Simulation summary

dihafnium selenide (Hf2Se) in No. 194 | r²SCAN | calculated Eg 0.00 eV